{"compound": "Zn4CdMgO6", "system": "(100) surface slab, about 13 Å thick ({001} on the underlying tetragonal axes), with Cu for the outermost Zn", "method": "r2SCAN", "remark": "doubtful", "work function [eV]": 5.4}
{"compound": "trigonal WHfN(11-20)", "space_group": "P3m1", "system": "4.7 Å film", "method": "HSE06", "work function [eV]": 3.0}
{"compound": "rhombohedral HfYN2(11-20)", "space_group": "R-3m", "system": "8.2 Å film", "method": "optB88-vdW", "work function [eV]": 3.0}
{"compound": "tetragonal Au2PtMg3(1 0 1)", "space_group": "P4/mmm", "system": "9.1 Å film", "method": "r²SCAN+SOC", "work function [eV]": 3.8}
{"compound": "tetragonal Ni8Sb(1 0 0)", "space_group": "I4/mmm", "system": "11.3 Å film", "method": "HSE06", "remark": "doubtful", "work function [eV]": 3.8}
{"compound": "rhombohedral SnGe8C(11-20)", "space_group": "R3m", "system": "7.9 Å film", "method": "SOGGA", "work function [eV]": 4.5}
{"compound": "tetragonal Pt4Ta3(1 1 0)", "space_group": "I4/mmm", "system": "4.7 Å film", "method": "r²SCAN+SOC", "work function [eV]": 4.7}
{"compound": "tetragonal CuMo(1 1 0)", "space_group": "P4/mmm", "system": "5.4 Å film", "method": "HISS", "work function [eV]": 4.0}
{"compound": "BaGa2Ge2", "space_group": "I4/mmm", "system": "(100) surface, 17.8 Å film", "method": "PBEsol", "work function [eV]": 3.7}
{"compound": "FeNi4", "space_group": "C2/m", "system": "(100) surface, 7.1 Å film", "method": "PBEsol", "work function [eV]": 4.9, "experiment": "FeNi4 (Fm-3m): work function = 5 eV"}
{"compound": "tetragonal ordered W0.5Mo0.5Si(1 1 0)", "space_group": "P4mm", "system": "8.9 Å film", "method": "PBEsol", "work function [eV]": 4.6}
{"compound": "tetragonal AgMgSr(1 0 0)", "space_group": "P4/nmm", "system": "4.5 Å film", "method": "HSE06", "remark": "doubtful", "work function [eV]": 2.5}